First-principles data

O atom adsorbed on Mo(110) at a Cl precoverage of 5.3 nm⁻², 1.12 nm² cell
functional: rev-vdW-DF2
smallest bond length between O of the adsorbate and Mo of the surface: 2.00 Å

AlHBr₂* → AlHBr* + Br* on W(110)
functional: optB88-vdW//rev-vdW-DF2
remark: this method puts whole depositions too far uphill
energy change of the surface reaction, each species adsorbed on its own: -0.57 eV

hydroxylated alpha-phase Al₂O₃ (0001) with 15.3 × 10¹⁴ bridging OH groups per cm², surface O atom (bonded to H and 2 Al, and to Al of the adsorbate; donating 2 H bonds to O; 0.1 Å above the adsorbate-free surface's top heavy atom) beside intact adsorbed AlF3, coverage 0.73 per nm²
functional: PBEsol ΔSCF on r2SCAN+rVV10 geometries
remark: its lab check passed, but had no case like this
oxygen 1s ionisation energy referred to the adsorbate-free surface's vacuum level after calibration against a single measured line: 536.96 eV
ΔBE(O 1s) vs. the substrate peak: 2.62 eV

monoclinic HfO2 (space group P21/c), C on O's site next to C on O's site, charge +1, spin 1/2, on the O site with 3 Hf at a mean 2.08 Å and the O site with 3 Hf at a mean 2.08 Å, about C1 symmetry, nucleus: O with 4 Hf at 2.13 to 2.30 Å, 2.73 Å from the atom with the most spin
functional: PBEsol on HSE06 geometries
¹⁷O isotropic hyperfine coupling constant: -5.60 MHz
A_dip(¹⁷O) (A∥ = A_iso + 2A_dip): -2.18 MHz
¹⁷O C_Q: -0.84 MHz
spin density integrated over the atom's Voronoi cell: 0.018 electrons

the gas-phase dissociative electron attachment e⁻ + GeHMe2 → GeMe2 + H⁻
functional: ωB97M-V//ωB97X-D3(BJ)
remark: not checked against measurements; a structure keeps a stray imaginary mode
thermochemical onset at 0 K: 1.46 eV

GaN, Ge-on-N substitution (Ge_N), charge +1, spin 1, about C3v symmetry, nucleus: Ga with 4 N at 1.94 to 1.97 Å, 3.69 Å from the atom with the most spin, mean of 6 alike
functional: DFT-HSE06
⁶⁹Ga quadrupole coupling constant: 8.16 MHz
asymmetry parameter of the electric-field-gradient (EFG) tensor: 0.17
spin density integrated over the atom's Voronoi cell: -0.001 electrons
l = 1 component of the spin population in the atom's PAW sphere: -0.001 electrons

ZrSi (space group Cmcm), off-center Si on Zr's site
functional: DFT-r2SCAN
Ω_rel (supercell size: 192 sites): 1.0 Å³
d_min(defect–Si): 2.30 Å
distance of the Si defect atom from the centre of its site: 0.68 Å
net atomic charge of the Si defect atom from Bader analysis: -0.30 e

supported Ir_2 cluster on bare β-phase Mo₂N(001)
functional: DFT-PBEsol
remark: the same calculation in r2SCAN+rVV10 missed its lab check; reactions weren't searched for, so a lower one may exist
energy difference E(surface bonds broken) − E(lowest intact form): -1.56 eV

2×1-reconstructed Si(100) with each dimer atom terminated by one H, reaction Si-H* + B2H6 → Si-B2H5* + H2 (ligand exchange on a hydrogen-ended surface), 1.18 nm² cell
functional: r2SCAN+rVV10
remark: not checked against measurements; other bonds change too
E_a (relative to the adsorbed state): 1.35 eV
ΔE_TS with reactants at infinite separation as reference: 1.16 eV
reverse reaction barrier relative to the adsorbed product state: 1.19 eV
overall energy barrier including desorption (largest rise from any state to a later one): 1.35 eV

monolayer α-In₂Se₃, at -4% biaxial strain, uniform polarization reversal at fixed lattice
functional: DFT (LDA)
remark: not checked against measurements
switching barrier: 11.63 meV per 5-atom cell

gaseous InF3(SMe2), name: (dimethyl sulfide)trifluoroindium
functional: binary-encounter-Bethe (BEB) theory on Hartree-Fock orbitals with an ωB97M-V threshold
remark: not checked against measurements
electron-impact ionisation rate coefficient for Maxwellian electrons at kT = 2 eV: 9.9e-17 m³/s
electron-impact ionisation rate coefficient for Maxwellian electrons at kT = 3 eV: 1.1e-15 m³/s
electron-impact ionisation rate coefficient for Maxwellian electrons at kT = 5 eV: 1e-14 m³/s
electron-impact ionisation rate coefficient for Maxwellian electrons at kT = 10 eV: 7e-14 m³/s

CH₃CHCH/Mo₃Si(110) (Si-terminated)
functional: rev-vdW-DF2
q_Bader(ads): -0.84 e
adsorption-induced work function change at a coverage of one adsorbate per 1.35 nm²: -0.26 eV
highest harmonic wavenumber of the adsorbate: 3019 1/cm

gas-phase bond fission of C₂F₅CH₂OH yielding CF₃CF₂CH₂O + H, parent molecule: 2,2,3,3,3-pentafluoro-1-propanol
functional: PBE0-D3(BJ)//ωB97X-D3(BJ)
remark: not checked against measurements
bond cleavage energy at 0 K: 4.31 eV

cyclo[CH₂CH₂CH₂CH₂CH₂CH₂CH₂CH]* on Rh(111)
functional: rev-vdW-DF2
remark: this method missed its lab check
ΔE_f [CH₄(g)/H₂(g) reference]: 5.22 eV

monoclinic ZrO₂, space group P21/c, doped with beryllium (6.25% of cation sites) and containing 3.12% compensating oxygen vacancies, stress-free, one quasi-random Zr30Be2O62 cell
functional: r2SCAN+rVV10
remark: not checked against measurements
energy relative to the polar o-phase (Pca2_1): -42.2 meV per formula unit

Co atom inserted into amorphous HfO₂, mean over cells' lowest sites
functional: r2SCAN+rVV10 on r2SCAN geometries
remark: not checked against measurements; a learned potential made the glass
(3+/2+) defect level above the top of the valence band: 0.97 eV
(2+/+) defect level above the top of the valence band: 2.48 eV
(+/0) defect level above the top of the valence band: 3.31 eV
(0/-) defect level above the top of the valence band: 3.47 eV

initially bare cubic TaN(100), after replacing 7.8 N per nm² by 3 F each, 0.77 nm² cell
functional: r2SCAN+rVV10
remark: a rebuilt layer, which a real surface needn't reach; r2SCAN+rVV10's magnetism here may be an artefact; the slab may be too thin; the starting surface has a lower form
vacuum level relative to the Fermi level: 5.46 eV
Δφ vs. the unmodified surface: 2.34 eV

amorphous Si₃N₄ film surface with NH₂ and NH site densities of 4.3 and 4.3 nm⁻², respectively, 2,2,6,6-tetramethyl-3,5-heptanedione (enol) adsorbed, 2.33 nm² cell
functional: r2SCAN+rVV10
remark: one patch of a glass that a learned potential made; the slab has a lower form
minimum O(molecule)–H(surface) distance: 2.29 Å
net charge of the adsorbed molecule by Bader charge analysis: 0.00 e

the reaction SiH3N(CH3)2* → N(CH3)2* + SiH3* on Si-terminated NbSi2(10-12)
functional: optB88-vdW//rev-vdW-DF2
remark: the same calculation in rev-vdW-DF2 missed its lab check; the saddle has no imaginary mode on a rigid slab; it probably has a faster way to split
forward barrier E_a,fwd, referenced to the adsorbed reactant: 0.31 eV
transition-state energy relative to the gas-phase reactant: -1.21 eV

polar orthorhombic Hf₀.₅Zr₀.₅O₂ (space group 29) with a cation-site Ge fraction of 6.25%, (001) film at 0% biaxial strain, one quasi-random Hf15Zr15Ge2O64 cell, uniform polarization reversal through the tetragonal structure
functional: DFT-PBEsol
remark: not checked against measurements; the tetragonal structure is distorted
polarization switching barrier: 35.5 meV per formula unit
energy of the polarization-reversed state with respect to the starting state, for a fixed dopant arrangement: 8.8 meV per formula unit
spontaneous polarisation along c, taken as half the switched charge: 46.0 μC/cm²

gaseous WO2(NMe2), name: (dimethylamido)dioxotungsten
functional: r2SCAN-D4//ωB97X-D3(BJ)
remark: not checked against measurements
VIE: 8.67 eV
adiabatic ionisation energy: 8.02 eV
vertical electron affinity EA_v: 1.39 eV
adiabatic electron affinity EA_ad: 1.55 eV
anion VDE: 1.62 eV

H₂O/Al₃Ta(110) (Al-terminated)
functional: optB88-vdW//rev-vdW-DF2
remark: the same calculation in rev-vdW-DF2 missed its lab check
adsorption energy, with more negative values meaning stronger binding: -0.55 eV

amorphous indium-zinc oxide (1:1 In:Zn), O atom (bonded to 4 In; 2.58 Å from the defect) at an O vacancy (charge 0; the missing O was bonded to 3 In and 1 Zn; nearest metals Zn at 1.9 Å, In at 2.1 Å, In at 2.2 Å, In at 2.7 Å and Zn at 3.3 Å)
functional: DFT-r2SCAN
remark: such values missed their lab check; a learned potential made the glass; the structure isn't a minimum in HSE06; it may ionize in a larger cell
¹⁷O quadrupolar coupling constant C_Q: 3.23 MHz
EFG tensor asymmetry: 0.15

gas-phase dissociative ionization e⁻ + Mo(PhEt)2 → Mo(PhEt) + PhEt⁺ + 2 e⁻, PhEt: ethylbenzene
functional: r2SCAN-D4//ωB97X-D3(BJ)
remark: not checked against measurements
thermochemical onset at 0 K: 12.12 eV

the gas-phase dissociative electron attachment e⁻ + GeMe3(NSi2H6) → GeMe3 + NSi2H6⁻
functional: B2GP-PLYP-D3(BJ)//ωB97X-D3(BJ)
remark: not checked against measurements
thermochemical onset at 0 K: 1.36 eV

(NH₂ + H)/AlN(10-10) at full coverage (one NH₂ atop each surface Al, one H atop each surface N), band of the N-H stretch of weakly hydrogen-bonded NH bonded to three Al (one mode per cell) at the reacting site before the step N-H* + Hf(NEtMe)4 → N-Hf(NEtMe)3* + HNEtMe, 0.9 nm² cell
functional: rev-vdW-DF2
harmonic vibrational wavenumber ν̃: 3172 1/cm

LaCoGe₃ (space group I4mm), r2SCAN structure
functional: r2SCAN with spin–orbit coupling + Boltzmann transport with a constant mean free path
remark: the same calculation in r2SCAN missed its lab check
low-field Hall coefficient R_0 for H ∥ a at T = 295 K: 0.521 ×10⁻¹⁰ m³/C
R_H (ordinary, B → 0, B ∥ c, T = 295 K, negative if electron-like): 1.87 ×10⁻¹⁰ m³/C
direction-averaged ordinary low-field Hall coefficient R_H at 295 K (negative for electrons): 0.971 ×10⁻¹⁰ m³/C

surface reaction CH₃CH(a) → CH₃(a) + CH(a) over Al-terminated TiAl(110) (γ phase)
functional: harmonic transition-state theory on rev-vdW-DF2
remark: this method missed its lab check on barriers
log10(k_f/s⁻¹) at 200 °C: -0.9
log10(k_f/s⁻¹) at 300 °C: 1.6
log10(k_f/s⁻¹) at 400 °C: 3.4
lg(k_rev/s⁻¹) at 300 °C, site-normalised, unit coverages: -0.5

parallel bilayer of SnS2 on H-MoTe2 sliding from AbA BcA to AbA CaB stacking, sites lettered from the bottom, anions in capitals, strained to a common lattice
functional: rev-vdW-DF2
remark: not checked against measurements; rough, as the gap is nearly or fully closed; sensitive to the choice of valence shells
interlayer binding energy (in AbA BcA stacking): 21.36 meV/Å²
sliding barrier (out of AbA BcA stacking): 38.42 meV per unit cell
sliding barrier per area (out of AbA BcA stacking): 3.438 meV/Å²
energy barrier along the sliding pathway from the AbA CaB-stacked structure: 5.21 meV per unit cell
peak interlayer shear stress (out of AbA BcA stacking): 648 MPa

underdense amorphous InGaZnO₄ of density 5.53 g/cm³, O atom (bonded to 1 In and 2 Ga at 1.83 to 2.14 Å), defect-free, quenched sample 6
functional: DFT-r2SCAN
remark: such values missed their lab check; a learned potential made the glass
¹⁷O quadrupolar coupling constant C_Q: 5.12 MHz
EFG tensor asymmetry: 0.47

a free-standing (111) film of 5 cation layers cut from polar orthorhombic (Pca21) ZrO2, polar axis c, at +1.5% biaxial strain, bare
functional: PBEsol on r2SCAN+rVV10 geometries
remark: not checked against measurements; includes the effect of the field from its faces' net charge
(E_slab − N·E_bulk)/(2A), with E_bulk at the same strain as the slab: 1.313 J/m2
energy difference ΔE relative to the undeformed monoclinic (P21/c) bulk crystal: 459.6 meV per cation

gaseous Mo(cod), name: (1,5-cyclooctadiene)molybdenum
functional: ωB97M-V//ωB97X-D3(BJ)
remark: not checked against measurements; a ground state's spin is unsure
adiabatic ionisation energy: 6.06 eV